DFT results

According to DFT (r2SCAN), K2Na2Sm4Nb2O13 (C2/c, no. 15) (remark: 4f levels left out) has a dE_g/dP of 14.6 meV/GPa, a calculated slope of E_g versus the natural logarithm of volume of -1.31 eV, a calculated dE_g^dir/d ln V of -1.27 eV and a bulk modulus −V(∂P/∂V) of 89.9 GPa.
According to DFT (r2SCAN), PdPtB (Pmn21, no. 31) has a mean Bader effective charge Q_B of Pd of 0.00 e, a mean Bader effective charge Q_B of Pt of -0.34 e and a mean Bader effective charge Q_B of B of 0.35 e.
According to r2SCAN+rVV10, C12H14Cl2 (P21/c, no. 14) has a hole effective mass at 18° from the a axis of 3.7 m₀, a m_h* (∥ b) of 6.0 m₀ and an effective hole mass along a direction tilted 18° from the normal to the a–b plane of 8.5 m₀.
At the r2SCAN+U level, SrGaMoO5 (C2/c, no. 15) shows an average Bader volume of Sr of 16.9 Å³, an average Bader volume of Ga of 9.0 Å³, an average Bader volume of Mo of 9.2 Å³ and an average Bader volume of O of 14.6 Å³.
At the DFT (r2SCAN) level, Hf3NiBe2Al3 (P-62m) shows a closest Be–Al contact distance of 2.43 Å, a closest Ni–Al contact distance of 2.50 Å and a closest Hf–Ni contact distance of 2.64 Å.
At the DFT (r2SCAN) level, Sr2Ag3ZnSn4 (P-4m2, no. 115) shows a perceptual lightness L* of 74, an a* of -4, a CIELAB b* (+ yellow, − blue) of -4 and a chroma C* of 5.
According to DFT (r2SCAN), Tm2NiAs2 (P63/mmc) has a ρλ figure of merit along the worst transport axis of 63.0 ×10⁻¹⁶ Ω m².
According to DFT (r2SCAN), YMn2Si2C (P4/mmm, no. 123) has a mean Bader effective charge Q_B of Y of 1.71 e, a mean Bader effective charge Q_B of Mn of 0.57 e, a mean Bader effective charge Q_B of Si of -0.71 e and a mean Bader effective charge Q_B of C of -1.43 e.
At the r2SCAN+rVV10 level, BaSrAs3 (Cmmm) shows a shortest As–As distance of 2.58 Å, a closest Sr–As contact distance of 3.23 Å and a closest Ba–As contact distance of 3.41 Å.
According to r2SCAN shifted to the HSE06 gap, RaGdCuO2(BO3) (P4bm, no. 100) has an energy at which direct absorption first reaches 1 per micrometre of 3.55 eV, a calculated optical absorption onset relative to E_g of 0.75 eV, an energy at which direct absorption first reaches 10 per micrometre of 3.55 eV, a coefficient of direct absorption for 589 nm light of 0.00 per μm and an ideal solar cell efficiency for a 0.5 μm thick absorber with direct absorption only of 0.8 %.
According to DFT (r2SCAN), NiAu3 (I4/mmm, no. 139) has a bare Drude plasma energy of 5.04 eV, a quasi-static Q_LSPR (−ε_1/ε_2) at 633 nm of 0.39, a solar absorptance of an opaque sample of 32 %, a visible transmittance T_vis at a film thickness of 10 nm of 24 % and an interband ε_2 averaged over 800–2500 nm of 45.
At the r2SCAN+rVV10 level, La4BiSe3 (I4/mmm) shows a calculated energy gap of 0.00 eV.